We ran HSE06 ΔSCF on r²SCAN+rVV10 geometries on a surface Hf atom (bonded to 4 O and 2 F, and to As of the adsorbate; 1.0 Å below the adsorbate-free surface's top heavy atom) beside intact adsorbed AsH3 on fluorinated monoclinic HfO2(001), with 7.6 bridging F per nm² (coverage 0.95 per nm²) (remark: its lab check passed, but had no case like this; one of several forms of this termination; the surface is metastable, as it has a lower form; less sure for a transition metal in a compound) and found that its core-level Hf 4f7/2 binding-energy shift (relative to the substrate's own line) is 0.01 eV.